DFT results

Compound & Space group & System & Theory & Volume in RPBE [Å³ per atom] & Formation energy in RPBE [eV per atom] \\
\hline
Mg5Ir2Pt & No. 141 & compare: mixture & RPBE & 16.75 & -0.417 \\